With rSCAN, we obtain for MoTi2VO8 (Cmm2) a net moment of 0.25 μB per atom.
With PBEsol, we obtain for GeSi2 (Imma) (at 3 GPa) a hole mass (harmonic mean over directions) of 0.188 m_e.
Calculations on HgZnTe2 (R3m) (-1.2% biaxial strain in the (0001) plane) with PBEsol (remark: without LO-TO splitting) yield a top optical phonon of 176 cm⁻¹.
Calculations on ordered GaP0.75As0.25 (Amm2) with GW (G₀W₀@PBE) yield a calculated band gap of 1.88 eV. As measured, GaP0.75As0.25 (alloy, F-43m) has a band gap of 2.12 eV (300 K, indirect, single-crystal epitaxial film, optical measurement).
Calculations on ordered Ba0.5Ca0.5TiO3 (P4/mmm) with PBEsol yield a shear modulus (Hill average) of 102.4 GPa, a Young's modulus (Hill average) of 258.8 GPa, an elastic constant C11 of 327.7 GPa, an elastic constant C12 of 119.0 GPa and an elastic constant C13 of 103.6 GPa.
With WC, we obtain for WTaCo6 (P-6m2) a density of states within about 0.2 eV of the Fermi level of 0.993 states/eV per atom and a largest spin moment on one atom of 0.000 μB.
With r²SCAN, we obtain for WMo2 (P-3m1) (-1% biaxial strain in the (0001) plane) (remark: without LO-TO splitting) a top optical phonon of 251 cm⁻¹.
With MACE-MPA-0 (machine-learned potential), we obtain for La3ScO6 (P3m1) a lowest optical phonon at the zone centre (negative if imaginary) of -55.24 cm⁻¹.
With PBEsol, we obtain for thortveitite (Sc2Si2O7) (C2/m) (+2% biaxial strain in the (001) plane, other dimensions held) an energy relative to the unstrained cell of 9.552 meV/atom and a mean in-plane stress, positive in tension of 6.847 GPa.
Calculations on GePdO2 (P4/mmm) with MACE-MPA-0 (machine-learned potential) yield an energy of formation of -0.48 eV per atom.
With PBEsol, we obtain for InGaO3 II (-1% biaxial strain in the (0001) plane) a static permittivity of 12.4.
Calculations on In2AlAs3 (I-4m2) with r²SCAN yield a calculated smallest direct gap of 0.784 eV.